DFT results

formula  symmetry  case  theory  remark  specific surface energy [J/m²]
Co1 Cu1 Ir1 Rh1(11-20)  P3m1  film 7.9 angstroms in thickness  optB88-vdW  doubtful: it includes the strain energy of another functional's geometry  2.80